According to DFT (r2SCAN), an O atom (bonded to 3 In and 1 Zn; 3.06 Å from the defect) at an O vacancy holding two H (charge +2; as one H on metal and a hydroxyl; the missing O was bonded to 1 In, 1 Ga and 1 Zn; nearest metals Zn at 1.9 Å, Ga at 1.9 Å, In at 2.3 Å, Ga at 3.3 Å and In at 3.7 Å) in a-In–Ga–Zn–O with cation ratio In:Ga:Zn = 3:2:1 (remark: not checked against measurements; a learned potential made the glass; without the cell's charged background, about 0.2 eV higher per unit of positive charge; with the core hole its sign may differ) has an initial-state ΔBE(O 1s) vs. the O mean in the defect-free film of 0.55 eV and an initial-state O 1s core-level binding energy shift relative to the same atom in the defect-free structure of 0.16 eV.